- Sr3ZnO4 (Pm-3m): MACE-MPA-0 (machine-learned potential) Voigt–Reuss–Hill shear modulus 61.94 GPa, VRH Young's modulus 151.9 GPa, C11 188.7 GPa, C12 44.37 GPa, C44 55.94 GPa, ν_VRH 0.226
- AuInGeSe2S2 (C2), +0.8% axial strain in the [100] direction: PET-OMat-S (machine-learned potential) V/N 25.7 Å^3/atom